Computed values

O* on the Os(0001)-supported Cu monolayer with +2% applied strain | the mean of r2SCAN and BEEF-vdW | energy of adsorption of oxygen at 1/4 ML surface coverage: -2.03 eV | O adsorption energy (θ = 1/4 → 1/2 ML): -1.01 eV | O adsorption energy (θ = 1/2 → 1 ML): 0.33 eV | energy cost of switching the first and second atomic layers with O on the surface: 0.57 eV/atom
oxygen on a monolayer of Ru on Pd(111) | the mean of r2SCAN and BEEF-vdW | energy of adsorption of oxygen at 1/4 ML surface coverage: -3.26 eV | O adsorption energy (θ = 1/4 → 1/2 ML): -2.75 eV | O adsorption energy (θ = 1/2 → 1 ML): -2.14 eV | energy cost of switching the first and second atomic layers with O on the surface: 0.48 eV/atom
oxygen on a monolayer of Ni on Co on Ni(111) at +2% strain | r2SCAN (VASP, free layers: 3, k points: 12, layers: 6) | energy of adsorption of oxygen at 1/4 ML surface coverage: -2.41 eV | Δφ(θ = 1/4 ML): 0.88 eV
O* on the Ir(111)-supported Re monolayer with -3.5% applied strain | the mean of r2SCAN and BEEF-vdW | energy of adsorption of oxygen at 1/4 ML surface coverage: -3.09 eV | O adsorption energy (θ = 1/4 → 1/2 ML): -2.99 eV | energy cost of switching the first and second atomic layers with O on the surface: 0.32 eV/atom
atomic oxygen on the Ir monolayer supported on Pd/Cu(111) at a strain of +4.2% | r2SCAN (our DFT code) | energy of adsorption of oxygen at 1/4 ML surface coverage: -2.14 eV | Δφ(θ = 1/4 ML): 0.24 eV
atomic oxygen on the Rh monolayer supported on Ru/Ag(111) at a strain of +1.6% | r2SCAN (VASP, free layers: 3, k points: 12, layers: 6) | energy of adsorption of oxygen at 1/4 ML surface coverage: -2.66 eV | O adsorption energy (θ = 1/4 → 1/2 ML): -1.77 eV | O adsorption energy (θ = 1/2 → 1 ML): -1.19 eV
O/Al(111) at -4.5% strain | r2SCAN (VASP, free layers: 2, k points: 12, layers: 4) | energy of adsorption of oxygen at 1/4 ML surface coverage: -4.53 eV | O adsorption energy (θ = 1/4 → 1/2 ML): -4.53 eV | Δφ(θ = 1/4 ML): -0.03 eV | perpendicular stretch frequency ν_⊥ of O adatoms at 1/4 ML: 449 cm⁻¹
O/Pt(111) at -1% strain | HSE06 (VASP) | energy of adsorption of oxygen at 1/4 ML surface coverage: -0.94 eV | Δφ(θ = 1/4 ML): 0.18 eV
oxygen on a monolayer of Rh on Ru on Os(0001) at +3% strain | the mean of r2SCAN and BEEF-vdW | energy of adsorption of oxygen at 1/4 ML surface coverage: -2.04 eV | O adsorption energy (θ = 1/4 → 1/2 ML): -1.44 eV | O adsorption energy (θ = 1/2 → 1 ML): -1.10 eV | Δφ(θ = 1/4 ML): 0.37 eV | perpendicular stretch frequency ν_⊥ of O adatoms at 1/4 ML: 414 cm⁻¹ | energy cost of switching the first and second atomic layers with O on the surface: 0.020 eV/atom
O* on +1%-strained Cu_ML/Rh/Cu(111) | RPA (VASP, free layers: 3, layers: 5) | energy of adsorption of oxygen at 1/4 ML surface coverage: -2.01 eV | O adsorption energy (θ = 1/4 → 1/2 ML): -0.33 eV
O/Th(111) at -3% strain | the mean of r2SCAN and BEEF-vdW | energy of adsorption of oxygen at 1/4 ML surface coverage: -5.23 eV | O adsorption energy (θ = 1/4 → 1/2 ML): -5.18 eV | Δφ(θ = 1/4 ML): 0.00 eV | perpendicular stretch frequency ν_⊥ of O adatoms at 1/4 ML: 337 cm⁻¹ | energy cost of switching the first and second atomic layers with O on the surface: 0.00 eV/atom
O* on the Rh(111)-supported Ir monolayer with +6% applied strain | the mean of r2SCAN and BEEF-vdW | energy of adsorption of oxygen at 1/4 ML surface coverage: -2.24 eV | O adsorption energy (θ = 1/4 → 1/2 ML): -1.44 eV | energy cost of switching the first and second atomic layers with O on the surface: -0.24 eV/atom
O on 2 ML Pt/Pd(111) | RPA (VASP, free layers: 2, layers: 4) | energy of adsorption of oxygen at 1/4 ML surface coverage: -1.05 eV
O/Co(0001) | BEEF-vdW (Quantum ESPRESSO, free layers: 2, k points: 12, layers: 4) | energy of adsorption of oxygen at 1/4 ML surface coverage: -2.51 eV
O/Ir(111) at +2% strain | the mean of r2SCAN and BEEF-vdW | energy of adsorption of oxygen at 1/4 ML surface coverage: -1.75 eV | O adsorption energy (θ = 1/4 → 1/2 ML): -1.39 eV | O adsorption energy (θ = 1/2 → 1 ML): -0.65 eV | Δφ(θ = 1/4 ML): 0.13 eV | perpendicular stretch frequency ν_⊥ of O adatoms at 1/4 ML: 457 cm⁻¹ | energy cost of switching the first and second atomic layers with O on the surface: 0.00 eV/atom
oxygen adsorbed on a single atomic layer of vanadium on molybdenum (110) | BEEF-vdW (Quantum ESPRESSO, free layers: 2, k points: 12, layers: 4) | energy of adsorption of oxygen at 1/4 ML surface coverage: -5.16 eV